Simulation summary

r2SCAN meta-GGA predicts that monoclinic MnV2Se4 (C2/m) has a rms displacement at 298 K (Se, a) of 0.082 Å, a rms displacement at 298 K (Se, b) of 0.082 Å and a rms displacement at 298 K (Se, c) of 0.080 Å.
r2SCAN meta-GGA predicts that orthorhombic GdPS (Pnma) has a rms displacement at 298 K (Gd, a) of 0.071 Å, a rms displacement at 298 K (Gd, b) of 0.070 Å, a rms displacement at 298 K (Gd, c) of 0.081 Å, a rms displacement at 298 K (P, a) of 0.084 Å, a rms displacement at 298 K (P, b) of 0.082 Å and a rms displacement at 298 K (P, c) of 0.082 Å.
r2SCAN meta-GGA predicts that trigonal Ba2MgH6 (P-3m1) has a rms displacement at 298 K (Ba, c) of 0.092 Å, a rms displacement at 298 K (Ba, perpendicular to c) of 0.096 Å, a rms displacement at 298 K (Mg, c) of 0.117 Å, a rms displacement at 298 K (Mg, perpendicular to c) of 0.089 Å, a rms displacement at 298 K (H, c) of 0.162 Å and a rms displacement at 298 K (H, perpendicular to c) of 0.165 Å.
r2SCAN meta-GGA gives monoclinic HgWO4 (C2/c) a rms displacement at 298 K (O, a) of 0.103 Å, a rms displacement at 298 K (O, b) of 0.108 Å and a rms displacement at 298 K (O, c) of 0.106 Å.
r2SCAN+rVV10 gives monoclinic BiSe2 (C2/m) a rms displacement at 298 K (Bi, a) of 0.116 Å, a rms displacement at 298 K (Bi, b) of 0.128 Å, a rms displacement at 298 K (Bi, c) of 0.129 Å, a rms displacement at 298 K (Se, a) of 0.125 Å, a rms displacement at 298 K (Se, b) of 0.111 Å and a rms displacement at 298 K (Se, c) of 0.117 Å.
r2SCAN+rVV10 predicts that PbBi4Te7 (P-3m1) has a rms displacement at 298 K (Pb, c) of 0.128 Å, a rms displacement at 298 K (Pb, perpendicular to c) of 0.115 Å, a rms displacement at 298 K (Bi, c) of 0.130 Å, a rms displacement at 298 K (Bi, perpendicular to c) of 0.112 Å, a rms displacement at 298 K (Te, c) of 0.113 Å and a rms displacement at 298 K (Te, perpendicular to c) of 0.103 Å.
r2SCAN meta-GGA predicts that monoclinic AgScP2O7 (P21/c) has a rms displacement at 298 K (Ag, a) of 0.108 Å, a rms displacement at 298 K (Ag, b) of 0.200 Å, a rms displacement at 298 K (Ag, c) of 0.194 Å, a rms displacement at 298 K (Sc, a) of 0.077 Å, a rms displacement at 298 K (Sc, b) of 0.077 Å and a rms displacement at 298 K (Sc, c) of 0.072 Å.
r2SCAN+rVV10 predicts that tetragonal K2PtBr4 (P4/mmm) has a rms displacement at 298 K (K, c) of 0.152 Å, a rms displacement at 298 K (K, perpendicular to c) of 0.177 Å, a rms displacement at 298 K (Pt, c) of 0.145 Å, a rms displacement at 298 K (Pt, perpendicular to c) of 0.132 Å, a rms displacement at 298 K (Br, c) of 0.182 Å and a rms displacement at 298 K (Br, perpendicular to c) of 0.143 Å.
r2SCAN meta-GGA predicts that orthorhombic ordered Mg0.5Zn0.5S (Pmc21) has a rms displacement at 298 K (Mg, a) of 0.107 Å, a rms displacement at 298 K (Mg, b) of 0.107 Å, a rms displacement at 298 K (Mg, c) of 0.112 Å, a rms displacement at 298 K (Zn, a) of 0.109 Å, a rms displacement at 298 K (Zn, b) of 0.107 Å and a rms displacement at 298 K (Zn, c) of 0.109 Å.
r2SCAN meta-GGA predicts that melilite-type Sm2Be2GeO7 has a rms displacement at 298 K (O, c) of 0.071 Å and a rms displacement at 298 K (O, perpendicular to c) of 0.075 Å.
r2SCAN meta-GGA gives B6O (R-3m) a rms displacement at 298 K (B, c) of 0.056 Å, a rms displacement at 298 K (B, perpendicular to c) of 0.053 Å, a rms displacement at 298 K (O, c) of 0.069 Å and a rms displacement at 298 K (O, perpendicular to c) of 0.047 Å.
r2SCAN+U gives Ca2CoNbO6 (P21/c) a rms displacement at 298 K (Ca, a) of 0.080 Å, a rms displacement at 298 K (Ca, b) of 0.082 Å, a rms displacement at 298 K (Ca, c) of 0.080 Å, a rms displacement at 298 K (Co, a) of 0.049 Å, a rms displacement at 298 K (Co, b) of 0.049 Å and a rms displacement at 298 K (Co, c) of 0.049 Å.
r2SCAN meta-GGA predicts that MgTiNi2Sb2 (I-42d) has a rms displacement at 298 K (Mg, c) of 0.083 Å, a rms displacement at 298 K (Mg, perpendicular to c) of 0.085 Å, a rms displacement at 298 K (Ti, c) of 0.068 Å, a rms displacement at 298 K (Ti, perpendicular to c) of 0.067 Å, a rms displacement at 298 K (Ni, c) of 0.071 Å and a rms displacement at 298 K (Ni, perpendicular to c) of 0.070 Å.
r2SCAN meta-GGA predicts that monoclinic AgRhS2 (P21/m) has a rms displacement at 298 K (S, a) of 0.080 Å, a rms displacement at 298 K (S, b) of 0.077 Å and a rms displacement at 298 K (S, c) of 0.074 Å.
r2SCAN+U predicts that monoclinic ZnMnSi2O6 (C2/c) has a rms displacement at 298 K (Si, a) of 0.067 Å, a rms displacement at 298 K (Si, b) of 0.073 Å, a rms displacement at 298 K (Si, c) of 0.063 Å, a rms displacement at 298 K (O, a) of 0.086 Å, a rms displacement at 298 K (O, b) of 0.097 Å and a rms displacement at 298 K (O, c) of 0.082 Å.
r2SCAN meta-GGA predicts that BaSiO3 (R-3m) has a rms displacement at 298 K (Ba, c) of 0.074 Å, a rms displacement at 298 K (Ba, perpendicular to c) of 0.064 Å, a rms displacement at 298 K (Si, c) of 0.053 Å, a rms displacement at 298 K (Si, perpendicular to c) of 0.064 Å, a rms displacement at 298 K (O, c) of 0.067 Å and a rms displacement at 298 K (O, perpendicular to c) of 0.073 Å.
r2SCAN meta-GGA gives Ba3Cu3Sc4O12 (I4/mcm) a rms displacement at 298 K (O, c) of 0.090 Å and a rms displacement at 298 K (O, perpendicular to c) of 0.090 Å.
r2SCAN meta-GGA gives In7GaO12 (C2/c) a rms displacement at 298 K (O, a) of 0.073 Å, a rms displacement at 298 K (O, b) of 0.073 Å and a rms displacement at 298 K (O, c) of 0.073 Å.
r2SCAN+rVV10 gives MgZnTeSe (R3m) a rms displacement at 298 K (Mg, c) of 0.127 Å, a rms displacement at 298 K (Mg, perpendicular to c) of 0.125 Å, a rms displacement at 298 K (Zn, c) of 0.128 Å, a rms displacement at 298 K (Zn, perpendicular to c) of 0.124 Å, a rms displacement at 298 K (Te, c) of 0.111 Å and a rms displacement at 298 K (Te, perpendicular to c) of 0.109 Å.
r2SCAN+U gives triclinic FeS2O6 (P-1) a rms displacement at 298 K (Fe, a) of 0.101 Å, a rms displacement at 298 K (Fe, b) of 0.096 Å, a rms displacement at 298 K (Fe, c) of 0.110 Å, a rms displacement at 298 K (S, a) of 0.104 Å, a rms displacement at 298 K (S, b) of 0.107 Å and a rms displacement at 298 K (S, c) of 0.108 Å.
r2SCAN meta-GGA predicts that DyCoIn5 (P4/mmm) has a rms displacement at 298 K (Dy, c) of 0.082 Å, a rms displacement at 298 K (Dy, perpendicular to c) of 0.077 Å, a rms displacement at 298 K (Co, c) of 0.094 Å, a rms displacement at 298 K (Co, perpendicular to c) of 0.081 Å, a rms displacement at 298 K (In, c) of 0.090 Å and a rms displacement at 298 K (In, perpendicular to c) of 0.094 Å.
r2SCAN meta-GGA predicts that monoclinic Ca3Ce2ZrN6 (C2/m) has a rms displacement at 298 K (Ca, a) of 0.077 Å, a rms displacement at 298 K (Ca, b) of 0.077 Å, a rms displacement at 298 K (Ca, c) of 0.071 Å, a rms displacement at 298 K (Ce, a) of 0.056 Å, a rms displacement at 298 K (Ce, b) of 0.057 Å and a rms displacement at 298 K (Ce, c) of 0.065 Å.
r2SCAN meta-GGA predicts that orthorhombic ZnTeO3 (Pbca) has a rms displacement at 298 K (O, a) of 0.101 Å, a rms displacement at 298 K (O, b) of 0.104 Å and a rms displacement at 298 K (O, c) of 0.127 Å.
r2SCAN meta-GGA predicts that Zn3Mo2O9 (P21/m) has a rms displacement at 298 K (Zn, a) of 0.106 Å, a rms displacement at 298 K (Zn, b) of 0.098 Å, a rms displacement at 298 K (Zn, c) of 0.105 Å, a rms displacement at 298 K (Mo, a) of 0.091 Å, a rms displacement at 298 K (Mo, b) of 0.084 Å and a rms displacement at 298 K (Mo, c) of 0.091 Å.
r2SCAN meta-GGA predicts that monoclinic Cu2GeS3 (Cc) has a rms displacement at 298 K (S, a) of 0.091 Å, a rms displacement at 298 K (S, b) of 0.090 Å and a rms displacement at 298 K (S, c) of 0.095 Å.
r2SCAN+rVV10 predicts that hexagonal ordered W0.5Mo0.5TeSe (P-6m2) has a rms displacement at 298 K (W, c) of 0.069 Å, a rms displacement at 298 K (W, perpendicular to c) of 0.069 Å, a rms displacement at 298 K (Mo, c) of 0.065 Å, a rms displacement at 298 K (Mo, perpendicular to c) of 0.074 Å, a rms displacement at 298 K (Te, c) of 0.074 Å and a rms displacement at 298 K (Te, perpendicular to c) of 0.077 Å.
r2SCAN meta-GGA predicts that Sr5V3O12F (P63/m) has a rms displacement at 298 K (Sr, c) of 0.084 Å, a rms displacement at 298 K (Sr, perpendicular to c) of 0.099 Å, a rms displacement at 298 K (V, c) of 0.078 Å, a rms displacement at 298 K (V, perpendicular to c) of 0.078 Å, a rms displacement at 298 K (O, c) of 0.114 Å and a rms displacement at 298 K (O, perpendicular to c) of 0.122 Å.
r2SCAN+rVV10 predicts that rhombohedral KPrTe2 (R-3m) has a rms displacement at 298 K (K, c) of 0.132 Å, a rms displacement at 298 K (K, perpendicular to c) of 0.146 Å, a rms displacement at 298 K (Pr, c) of 0.121 Å, a rms displacement at 298 K (Pr, perpendicular to c) of 0.103 Å, a rms displacement at 298 K (Te, c) of 0.112 Å and a rms displacement at 298 K (Te, perpendicular to c) of 0.110 Å.
r2SCAN+U predicts that CuCoCrO4 (P4122) has a rms displacement at 298 K (Cu, c) of 0.140 Å, a rms displacement at 298 K (Cu, perpendicular to c) of 0.067 Å, a rms displacement at 298 K (Co, c) of 0.055 Å, a rms displacement at 298 K (Co, perpendicular to c) of 0.052 Å, a rms displacement at 298 K (Cr, c) of 0.059 Å and a rms displacement at 298 K (Cr, perpendicular to c) of 0.057 Å.
r2SCAN meta-GGA predicts that rhombohedral Ag2TiI6O18 (R-3) has a rms displacement at 298 K (Ag, c) of 0.236 Å, a rms displacement at 298 K (Ag, perpendicular to c) of 0.157 Å, a rms displacement at 298 K (Ti, c) of 0.118 Å, a rms displacement at 298 K (Ti, perpendicular to c) of 0.103 Å, a rms displacement at 298 K (I, c) of 0.101 Å and a rms displacement at 298 K (I, perpendicular to c) of 0.102 Å.
r2SCAN meta-GGA predicts that tetragonal Ta3Ge (P42/n) has a rms displacement at 298 K (Ta, c) of 0.060 Å, a rms displacement at 298 K (Ta, perpendicular to c) of 0.061 Å, a rms displacement at 298 K (Ge, c) of 0.061 Å and a rms displacement at 298 K (Ge, perpendicular to c) of 0.063 Å.
r2SCAN+U predicts that Sr4CrTaO8 (Cmmm) has a rms displacement at 298 K (Ta, a) of 0.049 Å, a rms displacement at 298 K (Ta, b) of 0.061 Å, a rms displacement at 298 K (Ta, c) of 0.049 Å, a rms displacement at 298 K (O, a) of 0.092 Å, a rms displacement at 298 K (O, b) of 0.084 Å and a rms displacement at 298 K (O, c) of 0.091 Å.